DFT results

Compound & Space group & experiment & Functional & Calculated band gap Eg [eV] \\
\hline
antiperovskite Ca₃BiN & No. 221 & - & PBEsol & 0.3 \\
Ba2Sn & Fm-3m & - & HSE06 & 0.5 \\
LiMgHg & P63/mmc & - & r2SCAN & 0.0 \\
cubic CsNaPbF₆ (cesium sodium lead fluoride) & No. 216 & - & HSE06 & 5.7 \\
triclinic KVW₃O₁₂ (potassium vanadium tungsten oxide) & No. 1 & - & HSE06 & 4.0 \\
rhombohedral KGeH₃ & No. 160 & - & HSE06 & 3.7 \\
BaAgSeF & P4/nmm & - & G0W0 with spin-orbit coupling & 2.6 \\
KCuS & Pnma & - & HSE06 & 3.0 \\
tetragonal Sr₂GeO₄ & No. 139 & - & HSE06 & 4.7 \\
hexagonal BaYZn₃GaO₇ & No. 186 & - & HSE06 & 4.1 \\
orthorhombic PbCuScS₃ (lead copper scandium sulfide) & No. 63 & - & an optimally tuned hybrid with spin-orbit coupling & 1.8 \\
tetragonal Mg₃As₂ (magnesium arsenide) & No. 122 & Mg3As2 (cubic, Ia-3): band gap 2.6 eV & HSE06 & 2.0 \\
half-Heusler TiCoSb & F-43m & - & HSE06 & 1.4 \\
tetragonal Li₂CuBN₂ & No. 136 & - & HSE06 & 3.4 \\
TlAsF4 & P21/m & - & HSE06 & 5.6 \\
tetragonal BaPdPtZn₂ intermetallic & No. 107 & - & LDA & 0.0 \\
orthorhombic RbCdSb (rubidium cadmium antimonide) & No. 62 & - & HSE06+D3 & 0.8 \\
trigonal K₂Zn₂AlAs₃ (potassium zinc aluminum arsenide) & No. 156 & - & HSE06 & 1.2 \\
monoclinic Cd₂At₂IO₉(IO₃) & No. 4 & - & G0W0 with spin-orbit coupling & 4.0 \\
monoclinic Rb₆W₂MoO₁₂ (rubidium tungsten molybdenum oxide) & No. 12 & - & HSE06 & 6.2 \\
orthorhombic Cs₂HfF₆ (cesium hafnium fluoride) & No. 38 & - & HSE06 & 7.8 \\
NaNbTeS & P21/m & - & HSE06 & 0.0 \\
SrRh2O4 & Pmmn & - & GW (G₀W₀@r2SCAN) & 2.8 \\
monoclinic CsSb₂ClF₆ & No. 8 & - & r2SCAN+rVV10 & 4.3 \\
LiAlSiS4 & P222 & - & r2SCAN & 3.6 \\
rhombohedral ordered InSn₀.₅Ge₀.₅Se & No. 160 & - & r2SCAN+rVV10 & 0.1 \\
monoclinic CdCl (cadmium chloride) & No. 12 & - & evGW0 & 3.4 \\
hexagonal NaBeAs (sodium beryllium arsenide) & No. 194 & - & GW (G₀W₀@r2SCAN) & 2.5 \\
monoclinic Ga₂O₃ (gallium oxide) & No. 9 & Ga2O3 (C2/m): band gap 4.9 eV (direct) & HSE06 & 4.0 \\
orthorhombic Lu₂Fe₂Ga intermetallic & No. 71 & - & r2SCAN & 0.0 \\
hexagonal KZnP (potassium zinc phosphide) & No. 194 & - & r2SCAN+rVV10 & 1.4 \\
orthorhombic LaCuTeSe & No. 59 & - & HSE06 & 0.0 \\